Crystal, Space group, Functional, Mean atomic volume [Å3/atom]
Fe2YP2, "I4/mmm, no. 139", HSE12s, 13.3